DFT results

Q: What does rev-vdW-DF2 give for orthorhombic AsSI (Pnma, orthorhombic) (ε_biax = -1% in the (001) plane)?
A: The energy relative to the unstrained cell is 0.931 meV/atom and the mean in-plane stress, positive in tension is -0.523 GPa.

Task: estimate the CHGNet 0.3.0 (machine-learned potential) result for cubic Pb2TiSnO6 (Fm-3m, cubic) (under uniaxial strain of +3% in the [001] direction, other dimensions fixed).
Answer: energy relative to the unstrained cell 8.260 meV/atom and uniaxial stress, positive in tension 6.526 GPa

Q: What does DFT (PBE) give for orthorhombic Sr6SiGeO2 (Pmma, orthorhombic) (+2.4% biaxial strain parallel to (001), zero out-of-plane strain)?
A: The energy relative to the unstrained cell is 9.320 meV/atom and the mean in-plane stress, positive in tension is 2.278 GPa.

Q: What does PET-OMat-S (machine-learned potential) give for Mg2GeSiN4 (Pc) (+1.5% uniaxial strain along [010])?
A: The energy relative to the unstrained cell is 1.737 meV/atom and the uniaxial stress, positive in tension is 3.335 GPa.